crystal, case, method, remark, result
fcc Cu(111)/rocksalt TiN(001)/fcc Cu(111) heterostructure with a TiN thickness of 6 atomic planes, "bottom/middle/top, surface cell ratio 5:3:5, ε_max = 2.3%, in-plane rotation of close-packed rows between adjacent crystals 14° (lower interface), 14° (upper interface), leads co-oriented", DFT (PBEsol), the same calculation in r2SCAN missed its lab check; an idealized interface, "interface work of adhesion, TiN/top Cu 1.42 J/m²"
hcp Ru(0001) / 4 atomic planes of fcc Ir(111) / hcp Ru(0001) junction, "stack given from the bottom up, maximum strain 0.4%, parallel close-packed rows", DFT (PBEsol), the same calculation in r2SCAN missed its lab check; an idealized interface, work of adhesion between the Ir and the upper Ru 5.83 J/m²
bcc Mo(001) / 4 atomic planes of rock-salt TiN(001) / bcc Mo(001) junction, "stack given from the bottom up, maximum strain 2.6%, parallel close-packed rows", DFT (r2SCAN), this method missed its lab check; an idealized interface; it has moments that may be an artifact, "interface work of adhesion, TiN/top Mo 4.86 J/m²"
coincidence interface of Al3Sc(111) with Ti(0001), "1:4 surface unit cells, twist angle 0°, in-plane strain in Ti of -1.6% and -1.6%", RPBE, the same calculation in r2SCAN missed its lab check; an idealized interface, work of adhesion per unit area 2.97 J/m²
fcc Cu(111) / 7 atomic planes of Ta-terminated rock-salt TaN(111) / 3 atomic planes of bcc Ta(110) / fcc Cu(111) junction, "listed from the bottom up, matched at 19:13:14:19 surface cells, strained by up to 3.9%, each crystal's close-packed rows turned from the last one's by 10° then 16° then 7°, the two leads aligned", DFT (r2SCAN), this method missed its lab check; an idealized interface, work of adhesion per unit area between the lower copper crystal and TaN 4.04 J/m²; work of adhesion (between the TaN and the Ta) 5.05 J/m²; work of adhesion between the Ta and the upper Cu 3.43 J/m²
the bcc W(110) / 7 atomic planes of N-terminated rock-salt TiN(111) / bcc W(110) junction, "listed from the bottom up, matched at 10:9:10 surface cells, strained by up to 1.3%, close-packed rows parallel", DFT (r2SCAN), this method missed its lab check; an idealized interface, "interface work of adhesion, TiN/top W 4.44 J/m²"
CsCl-type NiAl(110) / CsCl-type RhAl(110) junction, "stack given from the bottom up, maximum strain 2%, parallel close-packed rows", DFT (r2SCAN), this method missed its lab check; an idealized interface, work of adhesion (W_adh) between the lower NiAl slab and the upper RhAl slab 3.72 J/m²
bcc Mo(110) / 1 atomic plane of hcp Ru(0001) / bcc Mo(110) junction, "bottom-to-top order, 14:15:14 commensurate interface supercell (surface cells per layer), max. strain 1.8%, layer-to-layer twist of close-packed rows 11°, then 11°", DFT (r2SCAN), this method missed its lab check; an idealized interface; a layer is distorted or partly rebuilt, work of adhesion between the Ru and the upper Mo 4.90 J/m²
fcc Ir(111)/N-terminated NaCl-type TaN(111) (7 atomic layers)/fcc Ir(111) stack, "bottom/middle/top, surface cell ratio 4:3:4, ε_max = 0.7%, in-plane rotation of close-packed rows between adjacent crystals 30° (lower interface), 30° (upper interface), twin-related leads", DFT (r2SCAN), this method missed its lab check; an idealized interface; a lower structure may exist, "interface work of adhesion, TaN/top Ir 1.22 J/m²"
coincidence interface of RuAl(110) with Si-terminated 3C-SiC(111), "13:20 surface unit cells, twist angle 16.1°, in-plane strain in SiC of 0.8% and -1.3%", DFT (r2SCAN), this method missed its lab check; an idealized interface; its electronic or magnetic state is unsure, work of adhesion per unit area 3.78 J/m²
bcc-W(110)/B20-CoSi(001) heterointerface, "lower crystal first, 8:3 ratio of surface cells, max. strain 1.9%, 10° between close-packed directions of adjacent crystals", DFT (r2SCAN), this method missed its lab check; an idealized interface, Wad of the W/CoSi interface with W below 3.93 J/m²